{"formula": "LaLuO3", "sg": "P3m1", "xc": "MACE-MPA-0 (machine-learned potential)", "remark": "without LO-TO splitting", "highest Γ-point phonon frequency [cm⁻¹]": 504}
{"formula": "Al5PAs4", "sg": "I-4, No. 82", "xc": "SevenNet-0 (machine-learned potential)", "remark": "without LO-TO splitting", "highest Γ-point phonon frequency [cm⁻¹]": 375}